rock-salt hafnium(IV) carbide in Fm-3m, no. 225, Ir incorporated on the Hf sublattice, 1 of 16 replaced by hybrid DFT (HSE06) -> energy of substitution 4.6 eV
ordered W₀.₆₂₅Mo₀.₃₇₅ in R32, no. 155 by HISS -> DOS within ~0.4 eV of E_F 0.279 states/eV per atom
AgRa₂ReS₂O₄ in I4/mmm, no. 139 by DFT-PBEsol -> mean atomic volume 19 Å3/atom
NbS2 in Cmcm by PBEsol+DMFT -> max. long-lived d moment (PM state) 0.249 μ_B, largest instantaneous d-electron local moment 1.691 μ_B, mass enhancement m*/m 1.170
Ag₂SnSe₃ in Imm2, no. 44, (010) facet, 12.6-Å-thick slab by hybrid DFT (HSE06) (remark: doubtful) -> EA 5.0 eV
K₄HClBr₂ in P2/m, no. 10, neutral Br vacancy defect (site 2 of 2), 32-atom host supercell, chemical potentials taken from the elemental phases by DFT (r2SCAN) -> defect formation enthalpy ΔH_f 4.6 eV
Ba₂Sr₂Zn, (001)-oriented film, thickness ≈ 13 Å, indices referred to the ordered cell, La substituted for the outermost Sr by DFT (r2SCAN) -> vacuum work function 2.6 eV
ZrTa₂C₃ in C2/c, no. 15, (010) facet, 9.6-Å-thick slab by PET-OMat-S (machine-learned potential) -> γ_surf 2.8 J m⁻²
LiSr₂RuO₆ in Fm-3m, no. 225, neutral Ru vacancy defect, 40-atom host supercell by PBEsol+DMFT -> max. long-lived d moment (PM state) 0.406 μ_B, largest instantaneous d-electron local moment 1.714 μ_B
BaSrRu₂Te₂O₁₂ in C2, no. 5 by DFT-PBEsol -> computed E_g 0.0 eV
Pb₂Sn₄S₃Se₃ in P2/m, no. 10, (110) facet, 3.6-Å-thick slab by DFT (r2SCAN) -> ionization potential 4.7 eV
Pt₃Ni₇ in Pmm2, no. 25 by PET-OMat-S (machine-learned potential) -> formation energy from the elements 0.0 eV/atom [expt.: Pt0.3Ni0.7 (alloy, Fm-3m): formation enthalpy -0.08096 eV/atom (298 K, solid solution, from solid Pt and Ni)]
Fe5Co3 in P4/mmm, neutral Co vacancy (site 1 of 2), 32-atom cell by r2SCAN+rVV10 -> DOS within ~0.4 eV of E_F 0.371 states/eV per atom, spin polarization ratio near the Fermi energy -30.20 %, total spin moment per cell 75.23 μ_B, maximum atom-resolved spin moment 3.043 μ_B
Cs₂BaCd₂O₄ in C2/m, no. 12 by DFT-PBEsol (remark: doubtful) -> orientationally averaged effective hole mass (harmonic average) 1.956 mₑ
Zr2AgIn in I4/mmm, Mg substituting for In, 1 in 8 by DFT-PBEsol -> energy of substitution 1.0 eV
Zr₃In₂Al in P4/mmm, no. 123, (110) facet, 6.5-Å-thick slab by DFT-PBEsol -> DOS within ~0.2 eV of E_F 1.103 states/eV per atom
Fe4PtNi3 in P4/mmm, Zn substituting for Ni (site 1 of 3), 1 in 12 by SevenNet-l3i5 (machine-learned potential) -> energy of substitution -0.2 eV
Sc2MoO6 in P42/mnm, (001) surface, 9.3 Å film by DFT (r2SCAN) -> ionization potential 4.8 eV
BaLa₈Ir₄ in C2/m, no. 12, (110) facet, 12.3-Å-thick slab by N12 -> vacuum work function 2.3 eV
TaW₃S₄Se₄ in Imm2, no. 44, neutral W vacancy defect (next to 4 S and 2 Se), 24-atom host supercell, chemical potentials taken from the elemental phases by rev-vdW-DF2 (remark: doubtful: it includes the strain energy of another functional's geometry) -> defect formation enthalpy ΔH_f 4.1 eV
In4NAs3 in P-4m2, C substituting for N, 1 in 4 by SOGGA (remark: doubtful: it includes the strain energy of another functional's geometry) -> energy of substitution 2.3 eV
SrMnIrP₂ in I-4m2, no. 119 by vdW-DF-C09 (remark: doubtful: it includes the strain energy of another functional's geometry) -> formation energy from the elements -0.9 eV/atom
ZrTaN₃ in Pnma, no. 62 by PBEsol0 -> computed max. energy gap near E_F 1.030 eV, computed gap between the highest occupied and lowest unoccupied levels 1.030 eV
Ba₃Lu₂O₆ in I4/mmm, no. 139, (101) facet, 12.6-Å-thick slab by DFT-PBEsol -> computed E_g^dir 2.717 eV
Ag2GeO3 in Cmc21, (100) surface, 14.5 Å film by MACE-MPA-0 (machine-learned potential) -> γ_surf 0.2 J m⁻²
In3GaScAlP6 in C2 by PET-OMAD-S (machine-learned potential) -> G_H 25.14 GPa, aggregate Young's modulus Y (VRH) 67.39 GPa, maximum zone-centre phonon frequency ω_max of the modelled cell 412.7 cm-1, alloy formation enthalpy from the C222 parent compounds In₃GaAl₂P₆ and In₃GaSc₂P₆ 1.041 meV per atom, Poisson's ratio ν_H in the Hill approximation 0.340, polycrystalline longitudinal elastic wave velocity v_l 5.137 km/s
MoCo2Al in P4/mmm by PET-OMat-S (machine-learned potential) -> elastic stiffness c44 160.6 GPa, Poisson's ratio ν_H in the Hill approximation 0.255, polycrystalline longitudinal elastic wave velocity v_l 6.719 km/s, speed of sound (shear waves, polycrystal) 3.855 km/s, elastic Debye temperature θ_D 553.2 K
CoPdZn₆ in P4/mmm, no. 123, Fe incorporated on the Pd sublattice, 1 of 4 replaced by r2SCAN+rVV10 -> energy of substitution 1.1 eV
Ti₅Al in Cmmm, no. 65 by DFT (LDA) -> DOS within ~0.4 eV of E_F 1.327 states/eV per atom
TiCrC2 in P63/mmc, neutral Cr vacancy, 32-atom cell by MS1 -> DOS within ~0.4 eV of E_F 0.385 states/eV per atom
Hf₂NbGa, (110)-oriented film, ~7 Å thick, outermost Ga replaced by Al by DFT-PBEsol -> DOS within ~0.2 eV of E_F 1.060 states/eV per atom
VW₂ in I4/mmm, no. 139 by DFT (r2SCAN) -> DOS within ~0.4 eV of E_F 0.510 states/eV per atom